Computed values

Crystal; Case; Functional; Remark; Bond distance R(O–Si) [Å]; O–Al bond length to the adsorbate [Å]
α-cristobalite SiO2(101) with 4.9 single silanols per nm²; "surface O atom (bonded to Si, and to Al of the adsorbate; 0.3 Å below the adsorbate-free surface's top heavy atom) beside the adsorbed product of the step O-H* + AlMe2Cl → O-AlMeCl* + CH4, coverage 0.61 per nm²"; r2SCAN+rVV10; the product may have lower forms; 1.59; 1.73